Calculated properties

Lu4SeS3 in Pm-3m; r2SCAN+D4+SOC (remark: doubtful: it includes the strain energy of another functional's geometry); energy of mixing from LuS and LuSe in the Fm-3m structure 22.60 meV/atom